Relaxed structures from a DFT study of a vacancy of Zn next to a vacancy of Zn in ZnSe (F-43m)

They can include metastable forms and reference structures, such as a clean host or a free molecule. Learned potentials proposed many of the starting structures, and made any amorphous part.

A periodic cell (Se128Zn126, charge -4), relaxed in HSE06:
254
Lattice="-11.4021 11.4021 11.4021 11.4021 -11.4021 11.4021 11.4021 11.4021 -11.4021" pbc="T T T"
Se 9.98 9.984 -9.975
Se 9.976 7.13 -7.126
Se 7.127 9.984 -7.122
Se 12.819 9.981 -7.129
Se 9.954 12.825 -7.148
Zn 11.397 5.711 -5.706
Zn 17.095 5.7 -5.676
Zn 8.523 8.576 -5.723
Zn 14.239 8.563 -5.71
Zn 11.358 11.441 -5.744
Se 4.27 4.276 -4.271
Se 9.976 4.274 -4.276
Se 15.678 4.273 -4.267
Se 7.125 7.122 -4.272
Se 12.823 7.13 -4.279
Se 4.278 9.978 -4.279
Se 9.973 9.981 -4.284
Se 7.125 12.83 -4.306
Zn 8.548 5.703 -2.85
Zn 5.686 8.556 -2.86
Zn 11.393 8.563 -2.864
Zn 8.528 11.423 -2.891
Zn 5.704 14.251 -2.905
Zn 5.688 2.846 -2.846
Zn 11.421 2.862 -2.84
Zn 14.264 5.706 -2.838
Zn 17.158 2.914 -2.742
Se 4.263 1.427 -1.422
Se 9.984 1.426 -1.42
Se 15.7 1.423 -1.403
Se 7.123 4.273 -1.421
Se 12.835 4.273 -1.425
Se 4.272 7.123 -1.425
Se 9.975 7.128 -1.427
Se 7.126 9.979 -1.432
Se 4.278 12.829 -1.437
Se 9.971 12.828 -1.433
Se 1.429 15.678 -1.43
Se 7.125 15.677 -1.437
Se 4.275 18.525 -1.429
Se 1.421 21.38 -1.422
Zn 5.689 0.005 -0.001
Zn 11.441 0.021 0.023
Zn 2.795 2.848 0.003
Zn 8.563 2.854 0.004
Zn 17.096 5.566 -0.006
Zn 5.687 5.698 0.005
Zn 11.426 5.7 -0.008
Zn 2.841 8.545 0.007
Zn 14.257 8.533 -0.012
Zn 8.548 8.556 -0.007
Zn -0.006 11.386 0.005
Zn 5.699 11.407 -0.011
Zn 11.395 11.406 -0.008
Zn 2.855 14.248 -0.012
Zn 2.84 19.958 -0.014
Zn 17.252 0.12 0.15
Zn 14.36 2.914 0.056
Zn -0.08 5.635 0.099
Se 4.268 -1.423 1.426
Se 9.983 -1.423 1.425
Se 15.673 -1.418 1.424
Se 1.394 1.428 1.424
Se 7.126 1.428 1.425
Se 12.857 1.428 1.426
Se 18.528 1.563 1.425
Se 4.263 4.274 1.425
Se 9.988 4.274 1.426
Se 1.429 7.134 1.426
Se 7.126 7.126 1.425
Se 12.823 7.134 1.425
Se 4.28 9.982 1.425
Se 9.971 9.982 1.426
Se 1.426 12.826 1.424
Se 7.126 12.83 1.425
Se 4.279 15.675 1.423
Se 1.429 18.524 1.425
Se 15.762 4.214 1.489
Zn 19.803 0.12 2.702
Zn 5.693 -2.846 2.848
Zn 2.81 0.021 2.828
Zn 11.456 2.849 2.847
Zn -0.109 2.914 2.795
Zn 5.688 2.854 2.847
Zn 14.331 5.635 2.752
Zn 8.564 5.698 2.846
Zn 11.41 8.546 2.844
Zn -0.001 14.254 2.849
Zn 2.85 17.105 2.847
Zn -0.023 19.979 2.822
Zn 11.411 -2.846 2.865
Zn 17.098 -2.799 2.855
Zn 8.562 0.005 2.852
Zn 14.344 0.06 2.917
Zn -2.845 5.566 2.857
Zn 2.825 5.7 2.859
Zn -0.005 8.533 2.863
Zn 5.703 8.556 2.858
Zn -2.851 11.381 2.851
Zn 2.857 11.406 2.859
Zn 8.552 11.407 2.862
Zn 5.705 14.256 2.863
Se 15.762 1.51 4.191
Se 18.465 4.214 4.191
Se 4.273 -4.274 4.275
Se 9.976 -4.279 4.279
Se 15.674 -4.274 4.279
Se 7.127 -1.42 4.271
Se 12.83 -1.424 4.273
Se 4.267 1.426 4.271
Se 9.988 1.427 4.273
Se 1.416 4.273 4.276
Se 7.128 4.273 4.272
Se 12.855 4.276 4.27
Se -1.428 7.129 4.274
Se 4.276 7.128 4.278
Se 9.98 7.123 4.276
Se 15.682 7.104 4.271
Se 1.429 9.982 4.279
Se 7.125 9.979 4.283
Se -1.427 12.825 4.275
Se 4.28 12.828 4.284
Se 9.973 12.829 4.288
Se 1.424 15.676 4.275
Zn 17.036 0.06 5.61
Zn 14.325 2.762 5.628
Zn -2.907 2.914 5.593
Zn -5.603 5.635 5.622
Zn 11.377 -5.722 5.736
Zn 17.091 -5.694 5.704
Zn 8.544 -2.857 5.71
Zn 14.243 -2.843 5.71
Zn 5.692 0.004 5.694
Zn 11.417 -0.009 5.705
Zn 8.563 2.846 5.696
Zn 2.831 2.862 5.691
Zn -0.013 5.706 5.689
Zn 5.704 5.703 5.701
Zn 11.436 5.68 5.676
Zn -2.839 8.533 5.696
Zn 14.277 8.521 5.676
Zn 2.859 8.563 5.715
Zn 8.565 8.556 5.711
Zn -5.697 11.386 5.696
Zn 0.009 11.406 5.711
Zn 5.723 11.423 5.741
Zn 11.405 11.393 5.717
Zn -2.853 14.254 5.701
Zn 2.861 14.264 5.72
Zn 8.548 14.251 5.756
Se 7.125 -4.268 7.122
Se 12.821 -4.28 7.132
Se 4.272 -1.42 7.122
Se 9.977 -1.429 7.129
Se 1.419 1.425 7.121
Se 7.127 1.424 7.125
Se 12.825 1.428 7.128
Se -1.426 4.273 7.118
Se 4.276 4.274 7.127
Se 9.982 4.276 7.122
Se 15.683 4.276 7.098
Se -4.276 7.134 7.131
Se 1.428 7.13 7.13
Se 7.126 7.122 7.122
Se 12.832 7.122 7.121
Se -1.423 9.982 7.131
Se 4.278 9.981 7.134
Se 9.973 9.978 7.13
Se -4.278 12.826 7.128
Se 1.43 12.827 7.132
Se 9.97 -7.126 7.155
Se 7.127 12.83 7.157
Zn 2.84 0.004 8.542
Zn 14.248 -0.009 8.536
Zn 11.409 2.842 8.545
Zn -0.011 2.862 8.533
Zn -2.843 5.701 8.527
Zn 8.562 5.708 8.549
Zn 14.277 5.68 8.517
Zn -5.695 8.546 8.543
Zn 11.41 8.559 8.543
Zn 8.452 -5.767 8.631
Zn 14.218 -5.722 8.577
Zn 5.688 -2.869 8.556
Zn 11.376 -2.882 8.577
Zn 8.546 -0.016 8.557
Zn 5.702 2.852 8.552
Zn 2.854 5.711 8.556
Zn 0.013 8.563 8.56
Zn 5.729 8.576 8.573
Zn -2.843 11.406 8.558
Zn 2.893 11.441 8.595
Zn 8.617 11.462 8.643
Se 12.798 -7.126 9.983
Se 4.277 -4.273 9.979
Se 9.971 -4.298 9.982
Se 1.42 -1.42 9.974
Se 7.127 -1.436 9.979
Se 12.824 -1.429 9.977
Se 4.276 1.423 9.978
Se 9.974 1.423 9.979
Se 1.425 4.274 9.978
Se 7.127 4.279 9.978
Se -1.424 7.128 9.978
Se 4.275 7.13 9.977
Se 9.979 7.128 9.974
Se -4.277 9.982 9.982
Se 1.433 9.981 9.98
Se 7.124 9.984 9.973
Se 9.891 -9.893 10.062
Se 7.189 -7.188 10.062
Zn 11.31 11.462 11.336
Zn 8.534 -2.915 11.419
Zn 5.7 -0.021 11.402
Zn 8.55 2.849 11.403
Zn -2.855 2.854 11.39
Zn 2.85 2.852 11.404
Zn -5.697 5.698 11.389
Zn -0.001 5.703 11.406
Zn 5.707 5.723 11.409
Zn 11.404 5.708 11.391
Zn -2.844 8.556 11.405
Zn 2.872 8.576 11.431
Zn 8.555 8.604 11.398
Se 9.891 -7.188 12.764
Se 7.126 -4.313 12.827
Se 4.278 -1.436 12.829
Se 9.974 -1.436 12.826
Se 1.423 1.424 12.829
Se 7.126 1.42 12.827
Se -1.43 4.273 12.83
Se 4.276 4.279 12.829
Se 9.975 4.279 12.826
Se -4.277 7.126 12.828
Se 1.42 7.122 12.828
Se 7.126 7.139 12.828
Zn 5.718 -2.915 14.236
Zn 2.855 -0.016 14.248
Zn 8.544 5.723 14.246
Zn -0.006 2.846 14.265
Zn 5.701 2.849 14.252
Zn -2.856 5.698 14.266
Zn 2.847 5.708 14.264
Se 1.427 -1.429 15.678
Se 7.124 -1.436 15.676
Se 4.277 1.423 15.676
Se -4.276 4.274 15.69
Se 1.42 4.276 15.683
Se 7.124 4.279 15.677
Zn 2.843 2.842 17.11
Se 4.275 -1.429 18.526
Se 1.426 1.428 18.527
Zn 2.834 -0.009 19.95
Zn -0.074 2.762 20.027

A periodic cell (Se128Zn126, charge -2), relaxed in DD-r2SCAN (15.6% exact exchange):
254
Lattice="-11.328 11.328 11.328 11.328 -11.328 11.328 11.328 11.328 -11.328" pbc="T T T"
Se 9.925 9.909 -9.91
Zn 11.336 8.49 -8.489
Zn 8.527 11.334 -8.479
Se 9.918 7.074 -7.076
Se 15.561 7.077 -7.076
Se 7.122 9.916 -7.051
Zn 14.152 8.485 -5.651
Zn 8.521 8.49 -5.638
Se 7.069 12.746 -4.267
Se 7.077 7.08 -4.245
Se 12.742 7.063 -4.233
Se 9.925 9.915 -4.229
Zn 8.485 5.64 -2.835
Zn 14.148 5.627 -2.813
Zn 5.658 8.501 -2.84
Zn 11.33 8.483 -2.818
Zn 2.836 11.327 -2.829
Zn 8.489 11.342 -2.835
Zn 5.675 14.172 -2.832
Zn 2.845 16.98 -2.836
Se 12.748 4.191 -1.416
Se 1.415 4.258 -1.417
Se 7.045 4.26 -1.418
Se 4.232 7.097 -1.42
Se 9.912 7.058 -1.41
Se 15.569 7.066 -1.41
Se 7.077 9.913 -1.42
Se 12.736 9.912 -1.405
Se 4.25 12.744 -1.421
Se 4.247 18.399 -1.426
Zn 8.473 2.725 -0.119
Zn 14.221 2.709 -0.101
Zn 0.014 0.001 0.001
Zn 2.835 2.832 -0.002
Zn 11.365 5.636 -0.019
Zn 16.977 5.639 0.006
Zn 0.011 5.679 0.011
Zn 5.64 5.665 -0.005
Zn 2.82 8.505 0.011
Zn 8.495 8.489 -0.007
Zn 5.662 11.33 0.006
Zn 11.31 11.341 -0.001
Zn 2.829 14.146 0.008
Zn 0.008 16.98 0.001
Se 12.867 0.882 0.882
Se 1.414 1.424 1.424
Se 7.054 1.414 1.414
Se 18.452 1.43 1.43
Se 15.537 4.184 1.39
Se -1.402 4.265 1.429
Se 4.231 4.259 1.426
Se 9.853 4.251 1.354
Se 1.412 7.096 1.432
Se 7.056 7.095 1.41
Se 12.736 7.079 1.411
Se -1.428 9.91 1.428
Se 4.241 9.922 1.421
Se 9.897 9.912 1.419
Se 1.413 12.733 1.421
Se 7.075 12.747 1.42
Se -1.401 15.558 1.414
Se 4.239 15.564 1.42
Se 1.418 18.398 1.419
Zn 8.473 -0.119 2.726
Zn 14.221 -0.101 2.709
Zn 2.835 -0.002 2.833
Zn 5.654 2.82 2.82
Zn 16.998 2.829 2.829
Zn 8.459 5.673 2.812
Zn 14.168 5.658 2.79
Zn 5.642 8.502 2.849
Zn 11.316 8.497 2.83
Zn 8.476 11.329 2.844
Zn 5.65 14.151 2.847
Zn -2.812 16.964 2.837
Zn 2.826 16.972 2.844
Zn 0.018 2.856 2.856
Zn -2.812 5.687 2.866
Zn 2.824 5.676 2.86
Zn -0.01 8.503 2.881
Zn -2.839 11.331 2.861
Zn 2.808 11.309 2.865
Zn -0.005 14.136 2.854
Zn 10.976 3.072 3.073
Se 12.748 -1.417 4.192
Se 15.537 1.39 4.185
Se 7.069 4.248 4.248
Se 12.742 4.221 4.221
Se 18.405 4.244 4.245
Se 9.898 7.071 4.241
Se 15.57 7.054 4.234
Se 12.747 9.905 4.236
Se 7.077 15.575 4.246
Se 1.415 -1.417 4.258
Se 7.045 -1.419 4.26
Se -1.402 1.429 4.265
Se 4.231 1.426 4.259
Se 9.853 1.353 4.251
Se 1.403 4.277 4.277
Se -1.424 7.094 4.283
Se 4.237 7.1 4.267
Se -4.252 9.903 4.257
Se 1.406 9.917 4.278
Se 7.057 9.919 4.271
Se -1.414 12.738 4.265
Se 4.236 12.737 4.265
Se 1.415 15.559 4.264
Zn 8.485 -2.835 5.64
Zn 14.148 -2.814 5.628
Zn 11.365 -0.019 5.636
Zn 16.977 0.006 5.639
Zn 0.011 0.011 5.679
Zn 5.64 -0.005 5.665
Zn 8.459 2.812 5.673
Zn 14.168 2.789 5.658
Zn -2.812 2.865 5.687
Zn 2.824 2.86 5.676
Zn -5.634 5.681 5.681
Zn 5.641 5.667 5.668
Zn 11.32 5.667 5.667
Zn 2.747 8.434 5.741
Zn 8.478 8.492 5.669
Zn -5.658 11.333 5.661
Zn 5.61 11.311 5.714
Zn -2.849 14.138 5.677
Zn 2.803 14.121 5.708
Zn -5.668 16.984 5.666
Zn -0.007 16.973 5.676
Zn 5.66 16.994 5.656
Zn 0.058 5.761 5.762
Zn -2.762 8.589 5.761
Zn -0.079 11.259 5.758
Se 7.12 12.734 7.045
Se 9.918 -7.076 7.075
Se 15.561 -7.076 7.077
Se 7.077 -4.245 7.081
Se 12.742 -4.233 7.064
Se 4.232 -1.42 7.097
Se 9.913 -1.41 7.059
Se 15.569 -1.411 7.066
Se 1.412 1.432 7.096
Se 7.056 1.41 7.095
Se 12.736 1.411 7.079
Se 9.898 4.241 7.071
Se 15.57 4.233 7.054
Se -1.424 4.282 7.094
Se 4.237 4.267 7.101
Se -4.235 7.083 7.083
Se 7.057 7.09 7.091
Se 12.75 7.066 7.066
Se 4.175 9.93 7.143
Se 9.926 9.902 7.066
Se -4.267 12.738 7.082
Se 1.4 12.729 7.123
Se -1.428 15.573 7.076
Se 4.254 15.577 7.074
Se 1.326 7.197 7.197
Se -1.345 9.855 7.194
Zn 2.747 5.741 8.434
Zn 5.765 14.216 8.432
Zn 11.336 -8.489 8.49
Zn 14.152 -5.651 8.485
Zn 8.521 -5.638 8.49
Zn 5.658 -2.84 8.501
Zn 11.33 -2.818 8.483
Zn 2.82 0.011 8.505
Zn 8.495 -0.007 8.489
Zn 5.642 2.848 8.502
Zn 11.316 2.83 8.497
Zn -0.01 2.881 8.504
Zn 8.478 5.669 8.493
Zn -5.622 8.506 8.506
Zn 5.619 8.512 8.512
Zn 11.339 8.489 8.489
Zn -8.485 11.324 8.485
Zn -2.74 11.328 8.483
Zn 8.518 11.327 8.485
Zn -5.668 14.15 8.481
Zn -0.109 14.082 8.544
Zn -2.762 5.761 8.589
Zn 2.834 11.402 8.628
Se 9.925 -9.91 9.91
Se 7.122 -7.051 9.916
Se 9.925 -4.229 9.915
Se 7.077 -1.42 9.913
Se 12.736 -1.405 9.913
Se -1.428 1.428 9.911
Se 4.241 1.421 9.922
Se 9.897 1.419 9.912
Se 12.746 4.236 9.905
Se -4.252 4.256 9.903
Se 1.406 4.278 9.917
Se 7.057 4.271 9.919
Se 4.175 7.143 9.931
Se 9.926 7.065 9.902
Se -1.345 7.194 9.855
Se -9.908 9.906 9.907
Se -4.234 9.91 9.91
Se 7.123 9.894 9.894
Se -7.089 12.742 9.911
Se 4.439 12.779 9.854
Se -1.397 12.677 9.964
Se 1.459 10.506 10.506
Zn 8.527 -8.48 11.335
Zn 2.836 -2.83 11.327
Zn 8.489 -2.835 11.343
Zn 5.662 0.006 11.33
Zn 11.31 -0.002 11.341
Zn 8.476 2.844 11.329
Zn -2.839 2.86 11.332
Zn 2.808 2.865 11.309
Zn -5.658 5.661 11.334
Zn 5.61 5.714 11.312
Zn -0.079 5.758 11.26
Zn -8.485 8.485 11.325
Zn -2.74 8.482 11.328
Zn 8.518 8.484 11.327
Zn -5.642 11.302 11.302
Zn 5.747 11.325 11.325
Zn 2.834 8.628 11.402
Se 7.069 -4.267 12.747
Se 4.25 -1.421 12.744
Se 1.413 1.421 12.734
Se 7.075 1.42 12.747
Se -1.414 4.265 12.738
Se 4.236 4.265 12.738
Se 7.12 7.045 12.734
Se -4.267 7.081 12.738
Se 1.4 7.123 12.729
Se -7.089 9.911 12.742
Se -1.397 9.964 12.677
Se 4.439 9.854 12.779
Zn 2.829 0.008 14.147
Zn -0.005 2.854 14.136
Zn -2.849 5.677 14.138
Zn 2.803 5.708 14.122
Zn -0.109 8.544 14.082
Zn 5.675 -2.832 14.172
Zn 5.65 2.847 14.151
Zn 5.765 8.432 14.216
Zn -5.668 8.481 14.15
Se -1.401 1.413 15.558
Se 4.239 1.42 15.564
Se 7.077 4.245 15.575
Se 1.415 4.263 15.56
Se -1.428 7.075 15.574
Se 4.254 7.074 15.577
Zn 2.845 -2.836 16.98
Zn 0.008 0.001 16.98
Zn -2.812 2.837 16.964
Zn 2.826 2.844 16.972
Zn -0.007 5.675 16.973
Se 4.247 -1.426 18.4
Se 1.418 1.418 18.399

A periodic cell (Se128Zn126, charge -3, net moment 1 μB), relaxed in DD-r2SCAN (15.6% exact exchange):
254
Lattice="-11.328 11.328 11.328 11.328 -11.328 11.328 11.328 11.328 -11.328" pbc="T T T"
Se 9.912 9.915 -9.911
Zn 11.33 8.497 -8.495
Zn 8.493 11.338 -8.492
Se 9.913 7.082 -7.081
Se 15.572 7.079 -7.077
Zn 8.492 8.497 -5.665
Zn 14.158 8.491 -5.659
Se 7.079 7.08 -4.249
Se 12.744 7.075 -4.244
Se 9.912 9.913 -4.247
Se 7.085 12.75 -4.25
Zn 8.494 5.641 -2.836
Zn 14.143 5.636 -2.812
Zn 5.661 8.496 -2.835
Zn 11.324 8.487 -2.829
Zn 8.499 11.339 -2.828
Zn 5.671 14.172 -2.828
Zn 2.846 16.996 -2.831
Se 4.256 1.414 -1.412
Se 15.563 1.416 -1.414
Se 1.417 4.249 -1.412
Se 7.078 4.245 -1.413
Se 12.743 4.224 -1.418
Se 18.406 4.245 -1.416
Se 4.246 7.082 -1.413
Se 9.913 7.07 -1.416
Se 15.575 7.076 -1.416
Se 7.081 9.912 -1.416
Se 12.741 9.912 -1.416
Se 4.246 12.742 -1.419
Se 1.417 15.574 -1.419
Zn 8.562 2.747 -0.092
Zn 0.007 0.004 0.004
Zn 16.963 -0.001 -0.001
Zn 2.846 2.827 -0.001
Zn 11.329 5.62 -0.004
Zn 0.003 5.668 0.011
Zn 5.671 5.652 -0.004
Zn 16.99 5.66 0.011
Zn 2.828 8.494 0.008
Zn 8.499 8.484 -0.003
Zn 14.155 8.488 0.002
Zn -0.004 11.325 0.009
Zn 5.661 11.327 0.003
Zn 2.83 14.155 0.005
Zn 0.002 16.991 -0.001
Zn 14.102 2.773 0.068
Se 12.685 1.298 1.298
Se 4.256 -1.412 1.414
Se 15.563 -1.414 1.416
Se 1.415 1.424 1.424
Se 7.101 1.41 1.41
Se 18.403 1.417 1.417
Se 4.249 4.247 1.421
Se 9.914 4.215 1.403
Se 15.577 4.245 1.412
Se -1.417 4.254 1.424
Se 1.414 7.083 1.427
Se 7.085 7.074 1.418
Se 12.742 7.07 1.413
Se -1.415 9.912 1.426
Se 4.247 9.912 1.42
Se 9.912 9.91 1.415
Se 1.416 12.74 1.421
Se 7.079 12.744 1.417
Se -1.415 15.577 1.414
Se 4.244 15.573 1.417
Se 1.419 18.409 1.415
Zn 8.562 -0.092 2.748
Zn 11.394 2.73 2.73
Zn 2.846 -0.001 2.828
Zn 14.102 0.068 2.773
Zn 5.692 2.808 2.808
Zn 16.987 2.841 2.841
Zn 8.518 5.628 2.808
Zn 14.162 5.647 2.836
Zn 2.834 5.66 2.849
Zn 5.662 8.485 2.836
Zn 11.331 8.486 2.828
Zn 8.492 11.327 2.834
Zn -0.008 14.151 2.845
Zn 5.657 14.156 2.84
Zn 2.831 16.985 2.839
Zn 0.01 2.853 2.853
Zn -2.81 5.688 2.868
Zn 0.001 8.5 2.876
Zn -2.834 11.332 2.855
Zn 2.815 11.308 2.86
Se 1.417 -1.413 4.25
Se 7.078 -1.413 4.245
Se 12.743 -1.418 4.224
Se 18.406 -1.416 4.245
Se 4.249 1.421 4.247
Se 9.914 1.403 4.215
Se 15.577 1.412 4.245
Se 7.085 4.242 4.243
Se 12.732 4.222 4.222
Se 9.911 7.072 4.243
Se 15.577 7.075 4.249
Se -1.417 1.424 4.254
Se -4.243 4.253 4.254
Se 1.404 4.274 4.274
Se -1.414 7.093 4.281
Se 4.249 7.084 4.251
Se -4.25 9.909 4.251
Se 1.415 9.914 4.272
Se 7.078 9.912 4.251
Se -1.414 12.746 4.252
Se 4.243 12.743 4.253
Se 1.416 15.572 4.252
Se 7.077 15.574 4.25
Zn 8.494 -2.836 5.641
Zn 14.143 -2.812 5.636
Zn 11.329 -0.004 5.62
Zn 8.518 2.808 5.628
Zn 14.162 2.836 5.647
Zn 11.338 5.643 5.643
Zn 0.003 0.01 5.668
Zn 5.671 -0.004 5.652
Zn 16.99 0.011 5.66
Zn 2.834 2.849 5.66
Zn -2.81 2.868 5.688
Zn -5.636 5.688 5.688
Zn 5.659 5.655 5.655
Zn 2.774 8.429 5.723
Zn 8.493 8.486 5.661
Zn -2.766 8.588 5.748
Zn -5.647 11.335 5.67
Zn -0.073 11.271 5.746
Zn 5.643 11.316 5.68
Zn -2.839 14.147 5.677
Zn 2.803 14.128 5.695
Zn 8.49 14.159 5.665
Zn -0.008 16.979 5.673
Zn 5.657 16.984 5.668
Zn 0.065 5.767 5.767
Se 9.913 -7.081 7.082
Se 15.572 -7.077 7.08
Se 7.079 -4.249 7.08
Se 12.744 -4.244 7.076
Se 4.246 -1.413 7.082
Se 9.913 -1.416 7.07
Se 15.575 -1.416 7.076
Se 1.414 1.426 7.083
Se 7.085 1.418 7.074
Se 12.742 1.413 7.07
Se 9.911 4.242 7.072
Se 15.577 4.249 7.075
Se -1.414 4.281 7.093
Se 4.249 4.251 7.084
Se -4.227 7.086 7.086
Se 7.075 7.079 7.079
Se 12.743 7.072 7.072
Se -7.072 9.908 7.082
Se 4.236 9.91 7.08
Se 9.912 9.909 7.079
Se -4.251 12.741 7.083
Se 1.407 12.731 7.093
Se 7.079 12.743 7.081
Se -1.414 15.572 7.078
Se 4.243 15.571 7.081
Se 1.357 7.198 7.198
Se -1.348 9.858 7.167
Zn 2.774 5.723 8.429
Zn 11.33 -8.496 8.497
Zn 8.492 -5.665 8.497
Zn 14.158 -5.659 8.492
Zn 5.661 -2.835 8.497
Zn 11.324 -2.829 8.487
Zn 2.827 0.008 8.494
Zn 8.499 -0.003 8.485
Zn 14.155 0.002 8.488
Zn 5.662 2.836 8.485
Zn 11.331 2.828 8.486
Zn 0.001 2.876 8.5
Zn 8.493 5.66 8.486
Zn -5.607 8.513 8.513
Zn 5.635 8.497 8.497
Zn 11.335 8.492 8.493
Zn -8.476 11.328 8.496
Zn -2.712 11.335 8.489
Zn 8.489 11.325 8.499
Zn 5.643 14.144 8.508
Zn -5.647 14.154 8.489
Zn -2.766 5.748 8.588
Zn 2.781 11.269 8.555
Zn -0.073 14.078 8.553
Se 9.912 -9.911 9.915
Se 9.912 -4.247 9.914
Se 7.081 -1.416 9.912
Se 12.741 -1.416 9.912
Se -1.415 1.426 9.912
Se 4.247 1.42 9.912
Se 9.912 1.415 9.911
Se -4.25 4.251 9.909
Se 1.415 4.272 9.914
Se 7.078 4.251 9.912
Se -7.072 7.082 9.908
Se 4.236 7.08 9.91
Se 9.912 7.079 9.909
Se -1.348 7.167 9.858
Se -9.909 9.912 9.912
Se -4.212 9.912 9.912
Se 1.321 9.91 9.91
Se 7.076 9.912 9.912
Se -1.348 12.657 9.966
Zn 8.493 -8.493 11.338
Zn 8.499 -2.829 11.34
Zn -0.004 0.009 11.325
Zn 5.661 0.003 11.328
Zn 8.492 2.833 11.327
Zn -2.834 2.855 11.332
Zn 2.815 2.86 11.309
Zn -5.648 5.67 11.336
Zn -0.073 5.746 11.271
Zn 5.643 5.68 11.316
Zn -8.476 8.496 11.328
Zn -2.712 8.489 11.335
Zn 8.489 8.499 11.325
Zn 2.781 8.555 11.269
Zn -5.607 11.311 11.311
Se 7.085 -4.25 12.75
Se 4.246 -1.419 12.742
Se 1.416 1.42 12.74
Se 7.079 1.417 12.744
Se -1.414 4.252 12.747
Se 4.243 4.253 12.743
Se -4.251 7.083 12.741
Se 1.407 7.093 12.731
Se 7.079 7.081 12.743
Se -1.348 9.966 12.657
Zn -2.839 5.677 14.147
Zn 2.803 5.695 14.129
Zn 5.643 8.508 14.144
Zn -0.073 8.553 14.078
Zn 5.671 -2.828 14.172
Zn 2.83 0.005 14.155
Zn -0.008 2.845 14.151
Zn 5.657 2.84 14.156
Zn 8.49 5.665 14.159
Zn -5.647 8.488 14.154
Se 1.417 -1.419 15.575
Se -1.415 1.414 15.577
Se 4.244 1.417 15.573
Se 1.416 4.252 15.572
Se 7.077 4.25 15.574
Se -1.414 7.077 15.572
Se 4.243 7.081 15.571
Zn 2.846 -2.831 16.997
Zn 0.002 -0.001 16.992
Zn 2.831 2.839 16.985
Zn -0.008 5.673 16.979
Zn 5.657 5.668 16.984
Se 1.419 1.415 18.409
